Simulation summary

SnRh2Te (Pmn2_1, no. 31); r2SCAN+rVV10; ΔHf: -0.46 eV atom⁻¹
In (Pmmm, no. 47); r2SCAN+rVV10; volumetric mass density: 7.07 g/cm3; signed distance to the hull of all other phases (positive above): 29 meV/atom; cohesive energy (E_coh): 2.62 eV atom⁻¹; electronic DOS g(EF): 0.41 per eV per atom [measured: In (I4/mmm): cohesive energy = 58 kcal/mol (298 K); In (face-centred tetragonal, I4/mmm): density = 7.31 g/cm³ (293 K)]
Pt3Ni2 (R-3m, no. 166); DFT (r2SCAN) (remark: the magnetic order is undecided); maximum local magnetic moment: 1.09 μB; volume magnetization μ0M: 0.00 T; unsigned degree of spin polarisation at EF: 0.00 %; magnetic energy difference ΔE = E_other − EFM (lowest-energy other order): -2.4 meV per magnetic atom
Ga7AgGd8O24 (P2_1/c, no. 14); DFT (r2SCAN); V/N: 11.5 Å^3/atom
Ga33O47 (Pm, no. 6); DFT (r2SCAN); V/N: 10.9 Å^3/atom
Cd2Rh4CoSiB2 (P4/mbm, no. 127), H_i defect; DFT (r2SCAN); H binding energy (one added atom): -0.87 eV; relaxation volume of one H interstitial: 4.2 Å3; change in total cell magnetisation on addition of one hydrogen atom: 0.49 μB
K2SiAs2 (Ibam, no. 72); hybrid DFT (HSE06); calculated band gap: 1.72 eV
HfZrO4 (C2/m); DFT (r2SCAN); magnetization M: 0.00 Bohr magnetons per atom